DFT results

At the PET-MAD-S 1.6 (machine-learned potential) level, ZnPbSSe (space group P3m1, no. 156) shows a single-crystal elastic constant C11 of 55.85 GPa, a single-crystal elastic constant C12 of 35.48 GPa, a single-crystal elastic constant C13 of 25.07 GPa, a single-crystal elastic constant C33 of 70.29 GPa and a single-crystal elastic constant C44 of -249.1 GPa.
At the DFT (PBEsol) level, Ni (space group Im-3m, no. 229) (remark: doubtful: the cell is unstable against strain in DFT) shows a single-crystal elastic constant C11 of 168.9 GPa, a single-crystal elastic constant C12 of 244.0 GPa and a single-crystal elastic constant C44 of 172.6 GPa.
At the SevenNet-0 (machine-learned potential) level, NiBeO₂ (space group P3m1, no. 156) shows a single-crystal elastic constant C11 of 167.1 GPa, a single-crystal elastic constant C12 of 70.75 GPa, a single-crystal elastic constant C13 of 80.93 GPa, a single-crystal elastic constant C33 of 205.0 GPa and a single-crystal elastic constant C44 of -26.35 GPa.
According to MACE-MPA-0 (machine-learned potential), BiAlAsSb (space group R3m) has a single-crystal elastic constant C11 of 25.96 GPa, a single-crystal elastic constant C12 of 42.47 GPa, a single-crystal elastic constant C13 of 20.60 GPa, a single-crystal elastic constant C33 of 34.41 GPa and a single-crystal elastic constant C44 of -30.68 GPa.
At the SevenNet-0 (machine-learned potential) level, Pd₂ThH₂ (space group P6/mmm, no. 191) (remark: doubtful: it relaxed to a cell whose proportions differ from the given one's by over 8%) shows a single-crystal elastic constant C11 of 145.6 GPa, a single-crystal elastic constant C12 of 153.7 GPa, a single-crystal elastic constant C13 of 127.6 GPa, a single-crystal elastic constant C33 of 275.0 GPa and a single-crystal elastic constant C44 of 14.91 GPa.
At the SevenNet-0 (machine-learned potential) level, CeOSe (space group F-43m) (on the lattice of CeOS) shows a single-crystal elastic constant C11 of 179.0 GPa, a single-crystal elastic constant C12 of 101.5 GPa and a single-crystal elastic constant C44 of -3174 GPa.
According to SevenNet-l3i5 (machine-learned potential), Al₅Cu₂Rh₅Ti₂ (space group P4mm, no. 99) has a single-crystal elastic constant C11 of 174.0 GPa, a single-crystal elastic constant C12 of 175.4 GPa, a single-crystal elastic constant C13 of 171.0 GPa, a single-crystal elastic constant C33 of 185.3 GPa and a single-crystal elastic constant C44 of 69.45 GPa.
At the MACE-MPA-0 (machine-learned potential) level, Cu2CdMnCl6 (space group R3) (remark: doubtful: it relaxed to a cell whose proportions differ from the given one's by over 8%) shows a single-crystal elastic constant C11 of 47.76 GPa, a single-crystal elastic constant C12 of 21.06 GPa, a single-crystal elastic constant C13 of 0.09 GPa, a single-crystal elastic constant C33 of 4.00 GPa and a single-crystal elastic constant C44 of 0.21 GPa.
According to SevenNet-0 (machine-learned potential), CdZnNI (space group R3m) has a single-crystal elastic constant C11 of 69.30 GPa, a single-crystal elastic constant C12 of 55.16 GPa, a single-crystal elastic constant C13 of 3.75 GPa, a single-crystal elastic constant C33 of 11.56 GPa and a single-crystal elastic constant C44 of -0.43 GPa.
According to PET-OMAD-S (machine-learned potential), Al₂Ga₃YN₆ (space group P3m1, no. 156) has a single-crystal elastic constant C11 of 284.3 GPa, a single-crystal elastic constant C12 of 106.5 GPa, a single-crystal elastic constant C13 of 89.88 GPa, a single-crystal elastic constant C33 of 324.2 GPa and a single-crystal elastic constant C44 of -71.52 GPa.
According to AM05, PbS (space group P6₃mc, no. 186) has a single-crystal elastic constant C11 of 56.22 GPa, a single-crystal elastic constant C12 of 57.37 GPa, a single-crystal elastic constant C13 of 14.38 GPa, a single-crystal elastic constant C33 of 107.2 GPa and a single-crystal elastic constant C44 of 14.05 GPa.
According to CHGNet 0.3.0 (machine-learned potential), body-centered cubic Co (remark: doubtful: the cell is unstable against strain in DFT) has a single-crystal elastic constant C11 of 40.04 GPa, a single-crystal elastic constant C12 of 137.4 GPa and a single-crystal elastic constant C44 of 87.87 GPa.
At the SevenNet-0 (machine-learned potential) level, BiHg₂I (space group P3m1, no. 156) shows a single-crystal elastic constant C11 of 15.42 GPa, a single-crystal elastic constant C12 of 23.70 GPa, a single-crystal elastic constant C13 of 24.98 GPa, a single-crystal elastic constant C33 of 45.23 GPa and a single-crystal elastic constant C44 of -6.59 GPa.
At the PET-OMat-S (machine-learned potential) level, Ag₄SrPSb (space group R3m, no. 160) shows a single-crystal elastic constant C11 of 100.6 GPa, a single-crystal elastic constant C12 of 55.95 GPa, a single-crystal elastic constant C13 of 31.12 GPa, a single-crystal elastic constant C33 of 80.74 GPa and a single-crystal elastic constant C44 of -14.84 GPa.
At the EAM (force field) level, Al₅Cu₃Pt₂ (space group P4/mmm, no. 123) (remark: doubtful: it relaxed to a cell whose proportions differ from the given one's by over 8%) shows a single-crystal elastic constant C11 of 83.16 GPa, a single-crystal elastic constant C12 of 112.0 GPa, a single-crystal elastic constant C13 of 94.30 GPa, a single-crystal elastic constant C33 of 194.1 GPa and a single-crystal elastic constant C44 of 40.80 GPa.
At the PET-OMAD-S (machine-learned potential) level, Zr3Sn3N8 (space group P-6) shows a single-crystal elastic constant C11 of 91.07 GPa, a single-crystal elastic constant C12 of 111.3 GPa, a single-crystal elastic constant C13 of 72.35 GPa, a single-crystal elastic constant C33 of 215.5 GPa and a single-crystal elastic constant C44 of 6.74 GPa.